Computed values

Sn$_{2}$Ge$_{2}$SSe$_{3}$ (Pm, No. 6) ((001) biaxial strain, ε = +2%) was studied in HSE06, where its computed band gap equals 1.36 eV.

Within PBEsol+D3(BJ), SrBa$_{2}$H$_{3}$O$_{3}$Br$_{3}$ (R3, No. 146) (ε_[11$\bar{2}$0] = -1%, uniaxial) is found to have a computed band gap of 4.05 eV.